Computed values

Compound; Space group; Case; Theory; Result
CsRb3K2Tl2Te4; Pm; -; DFT-HSE06; lowest optical-branch frequency at the BZ center (negative for an imaginary mode) 13.37 cm^-1
cubic Hf₄Au₄InGa₃; P4̄3m; at a pressure of 4 GPa; DFT-HSE06; lowest optical-branch frequency at the BZ center (negative for an imaginary mode) 87.18 cm^-1
Bi2Te3; I41md; -; PET-OMat-S (machine-learned potential); lowest optical-branch frequency at the BZ center (negative for an imaginary mode) -28.73 cm^-1
cubic SrSc₂O₄; Fd3̄m; -; DFT-PBEsol; "lowest optical-branch frequency at the BZ center (negative for an imaginary mode) 150.2 cm^-1; one-third of the trace of the high-frequency dielectric tensor 4.175; static refractive index n(0) averaged over directions 2.043; Δn (ne − no) 0.000"
orthorhombic Sc₄Zn₃CdSn₄; Imm2; -; DFT-r2SCAN; lowest optical-branch frequency at the BZ center (negative for an imaginary mode) -42.68 cm^-1
tetragonal Ti₃MoGa₂; P4/mmm; -; DFT-PBEsol; lowest optical-branch frequency at the BZ center (negative for an imaginary mode) 106.2 cm^-1
rhombohedral MgZnSe₂; R3m; at a pressure of 6 GPa; DFT-PBEsol; "lowest optical-branch frequency at the BZ center (negative for an imaginary mode) 36.87 cm^-1; average κL at 300 K 6.187 W/(m·K); κph(300 K) perpendicular to the c axis 6.522 W/(m·K); κL along the c axis at 300 K 5.516 W/(m·K); directionally averaged lattice thermal conductivity at 300 K without isotope scattering 6.348 W/(m·K)"
Au2Bi2O2SSe; P4mm; on the lattice of Ag2Bi2O2SSe; r2SCAN+D3(BJ); lowest optical-branch frequency at the BZ center (negative for an imaginary mode) -124.8 cm^-1
Mg2Y3In; P-3m1; -; DFT-HSE06; lowest optical-branch frequency at the BZ center (negative for an imaginary mode) 78.40 cm^-1
trigonal ScInGaN₃; P3m1; at a pressure of 12 GPa; DFT-r2SCAN; "lowest optical-branch frequency at the BZ center (negative for an imaginary mode) 124.3 cm^-1; average κL at 300 K 12.43 W/(m·K); κph(300 K) perpendicular to the c axis 12.70 W/(m·K); κL along the c axis at 300 K 11.91 W/(m·K); directionally averaged lattice thermal conductivity at 300 K without isotope scattering 12.49 W/(m·K)"
orthorhombic MnGa; Cmcm; -; DFT-r2SCAN; lowest optical-branch frequency at the BZ center (negative for an imaginary mode) 78.52 cm^-1
CuScS2; I-42d; on the lattice of CuInS2; DFT-r2SCAN; lowest optical-branch frequency at the BZ center (negative for an imaginary mode) 67.77 cm^-1
trigonal Ti₂S₃Te; P3m1; -; rVV10; lowest optical-branch frequency at the BZ center (negative for an imaginary mode) 30.51 cm^-1
ZrNbZn; I4mm; -; DFT-HSE06; lowest optical-branch frequency at the BZ center (negative for an imaginary mode) 101.6 cm^-1
rhombohedral CdZn₄Se₄Te; R3m; at a pressure of 1 GPa; Stillinger-Weber (force field); lowest optical-branch frequency at the BZ center (negative for an imaginary mode) 37.03 cm^-1
tetragonal MnCuAl₂; P4/mmm; -; DFT-r2SCAN; lowest optical-branch frequency at the BZ center (negative for an imaginary mode) 173.7 cm^-1